Calculated properties

Task: estimate the r²SCAN ΔSCF on r²SCAN+rVV10 geometries result for a P atom (bonded to 2 Si and 2 Ti of the surface) of reacted PCl3 (split into P (on Si and Ti) and 3 × Cl (on Ti)) on clean C54-TiSi2(001) (adsorption density 0.64 nm⁻²) (remark: its lab check passed, but had no case like this; the thin slab distorts; the surface is metastable, as it has a lower form; other products may be lower).
Answer: core-level P 2p3/2 binding energy (from the Fermi level, calibrated to one measured line) 128.42 eV

Task: estimate the r²SCAN ΔSCF on HSE06 geometries result for an added P atom (bonded to 3 Si at 2.27 to 2.31 Å; 0.7 Å into the Si from the interface) at a Si dangling bond (backed by three Si) with P in place of the Si (charge 0; 0.7 Å into the Si from the interface) in a stack of Al2O3-on-silicon system with (001) substrate orientation (remark: atoms' shifts narrowly missed their lab check; one small model of the interface).
Answer: core-level P 2p3/2 binding energy (from the valence band maximum of Si, calibrated to one measured line) 128.58 eV